First-principles data

DyRe2 [P63/mmc] | r2SCAN | formation energy: -0.26 eV per atom